Crystal	Case	Functional	Minimum Nb–F distance between central atom and ligand [Å]	Maximum centre-to-ligand Nb–F distance [Å]	r(Nb-O) [Å]	Smallest F–Nb–F valence angle [deg]	max. bond angle F-Nb-F [deg]	Smallest F–Nb–O bond angle [deg]
gaseous NbF5(thf)⁻	doublet, anion of: pentafluoro(tetrahydrofuran)niobium	ωB97X-D3(BJ)	1.910	1.996	2.324	88	174	79